At the DFT (r2SCAN) level, V_O–N complex near the a-SiO<sub>2</sub>/a-InGaZnO<sub>4</sub> interface (depth in a-SiO<sub>2</sub> = 0.3 Å, relative to interface 1) (remark: one site in one model; shallow levels aren't counted; the passivant doesn't stay bonded at the defect; includes a wider rearrangement of the stack; a more oxidized form may be more stable; its depth differs with its charge) shows an equilibrium charge state for E<sub>F</sub> = E<sub>VBM</sub> of a-InGaZnO<sub>4</sub> of 5 e. According to HISS, nitrogen on the oxygen site near the interface of a-Al<sub>2</sub>O<sub>3</sub> on a-InGaZnO<sub>4</sub> (2.7 Å from interface 2 in a-InGaZnO<sub>4</sub>, coordinated by 1 Ga, 2 In and 1 Zn) (remark: one site in one model; shallow levels aren't counted; the defect moves or rebonds away from this site; includes a wider rearrangement of the stack; a more oxidized form may be more stable) has an equilibrium charge state for E<sub>F</sub> = E<sub>VBM</sub> of a-InGaZnO<sub>4</sub> of 5 e and a q at E<sub>F</sub> = E<sub>CBM</sub> of amorphous InGaZnO<sub>4</sub> of -1 e.